First-principles data

Within rev-vdW-DF2, the reaction SiBrI2* → SiBrI* + I* on Si-terminated TaSi2(10-12) is found to have a dTS(Si-I), breaking bond of 3.26 Å, a TS imaginary mode frequency with a frozen slab (absolute value) of 50 cm⁻¹, a q_Bader(ads) at the TS of -0.53 e and a ΔE_ZPE‡ for the forward reaction of -0.01 eV.

An O atom (bonded to 3 In and 1 Zn; 3.26 Å from the defect) at an O vacancy (charge 0; the missing O was bonded to 2 Ga and 3 Zn; nearest metals Zn at 1.7 Å, Ga at 1.7 Å, Ga at 2.3 Å, Zn at 2.4 Å and Zn at 2.5 Å) in a-InGaZnO4 (low density, 5.53 g/cc) was studied in HSE06 on r2SCAN geometries (remark: such values missed their lab check; a learned potential made the glass; the sign means little, as η is near 1), where its C_Q(¹⁷O) equals 1.06 MHz.

An N atom (in C7H12HfNS; bonded to 2 C and Hf) of the adsorbed product of the step O-Hf(C5H5)(NMe2)2* + H2S → O-Hf(C5H5)(NMe2)(SH)* + HNMe2 (earlier: HfCp(NMe2)3 binds at O-H and loses NMe2 as HNMe2) on low-cristobalite SiO2 (101) facet terminated by single silanols at 4.9/nm² (coverage 0.61 per nm²) was studied in PBEsol ΔSCF on r2SCAN+rVV10 geometries (remark: its lab check passed, but had no case like this; the product may have lower forms), where its BE(N 1s) relative to E_vac of the surface prior to adsorption (single-line experimental calibration) equals 403.60 eV.

Within r2SCAN, GaN (P63mc) with Zn on 1.39% of the Ga sites (6.1×10²⁰ cm⁻³) (periodic array of neutral dopants, at the undoped r2SCAN lattice, site symmetry 3m) (remark: not checked against measurements) is found to have an average Zn nearest-neighbor distance of 2.009 Å, a d_min(Zn–NN) of 2.005 Å, a maximum nearest-neighbour distance of Zn of 2.010 Å, a distance of Zn from the ideal lattice position of 0.01 Å and an average nearest-neighbor distance of the replaced atom in the undoped crystal of 1.948 Å.